two-step thermal ALD of Ir on the Ir(111) substrate (A: Ir(Me-amd)(CO)2, B: SiH4), doses: 10 Pa for 2 s then 100 Pa for 10 s, with 5 s purges, Me-amd: N,N'-dimethylacetamidinate
functional: a mean-field microkinetic model on RPBE//rev-vdW-DF2 (worse than guessing on published processes)
remark: this model missed its lab check; the model has no sink for the precursor's carbon, so any that stays limits growth; no growth of Ir, with solid Ir3Si5 favoured; that may be false, as this functional puts deposition too far uphill; not yet steady
net Ir gain per ALD cycle at a substrate temperature of 100 °C: 0.0081 atoms/nm²